r²SCAN run on YNiIn (Pnma) finished: bare Drude plasma energy = 3.41 eV, smallest principal value of unscreened ħω_p = 2.80 eV, lowest plasmon energy = 12.97 eV, plasmonic figure of merit −ε′/ε″ at 633 nm = 0.17, solar absorptance of an opaque sample = 41 %, visible light transmittance of a 10 nm film = 25 %
r²SCAN run on Sr2YAu2 (P4/mbm) finished: bare Drude plasma energy = 2.57 eV, smallest principal value of unscreened ħω_p = 2.49 eV, lowest plasmon energy = 8.63 eV, plasmonic figure of merit −ε′/ε″ at 633 nm = 0.80, solar absorptance of an opaque sample = 37 %, visible light transmittance of a 10 nm film = 38 %